First-principles data

r²SCAN run on Pb(OH)Br in #62 finished: rms vibrational amplitude of lead along a single axis at T = 0 K = 0.042 Å, rms vibrational amplitude of oxygen along a single axis at T = 0 K = 0.066 Å, rms vibrational amplitude of hydrogen along a single axis at T = 0 K = 0.153 Å, rms vibrational amplitude of bromine along a single axis at T = 0 K = 0.055 Å
r²SCAN run on CaLaPt2 in Amm2 finished: electron–phonon coupling constant λ = 0.28, partial λ of the lowest three phonon branches relative to λ_tot = 32 %, SC transition temperature (Tc) = 0.00 K, Tc^aniso = 0.00 K, γ (with electron-phonon mass enhancement) = 5.9 mJ/(K² mol of formula units), total DOS at the Fermi level (both spins) = 0.49 per eV per atom
r²SCAN run on BaYAgS₃ in #63 finished: root mean square displacement (RMSD) of Ag along the crystallographic a axis at 298 K = 0.118 Å, rms displacement of Ag along the b axis at 298 K = 0.120 Å, rms displacement of Ag along c at 298 K = 0.106 Å, root mean square displacement (RMSD) of Ba along the crystallographic a axis at 298 K = 0.092 Å, rms displacement of Ba along the b axis at 298 K = 0.100 Å, rms displacement of Ba along c at 298 K = 0.149 Å
HSE06+SOC run on BaSr₂O₃ in #71, electron transport finished: 300 K Seebeck coefficient when doped to 1e+18 carriers per cubic centimeter = -486 μV K⁻¹, 300 K Seebeck coefficient when doped to 1e+19 carriers per cubic centimeter = -296 μV K⁻¹, 300 K Seebeck coefficient when doped to 1e+20 carriers per cubic centimeter = -136 μV K⁻¹, 300 K Seebeck coefficient when doped to 1e+21 carriers per cubic centimeter = -35 μV K⁻¹
r²SCAN run on AgSiF₆ in #2, 300 K finished: frequency ω at which the normalized cumulative κL of 100 nm grains reaches 50% = 58 cm⁻¹, frequency ω at which the normalized cumulative κL of 100 nm grains reaches 90% = 361 cm⁻¹
r²SCAN+U and HSE06 run on NaFeF₃ in #63 finished: electronic contribution to the dielectric constant = 2.17, ionic dielectric constant ε_ion = 5.28, index of refraction (n) = 1.47, optical birefringence = 0.041, below-gap reflectance = 0.037, electronic polarizability = 3.93 Å³ per formula unit
r²SCAN+U run on Na5Fe3F14 in P21/c (remark: has imaginary modes; without LO-TO splitting) finished: highest-frequency Γ mode without LO–TO splitting = 608 cm⁻¹
r²SCAN+U run on BaV(SO₄)₂ in #148, 300 K finished: κph ∥ a = 3.3 W m⁻¹ K⁻¹, lattice thermal conductivity along the b axis = 3.3 W m⁻¹ K⁻¹, LTC along the c-axis = 2.4 W m⁻¹ K⁻¹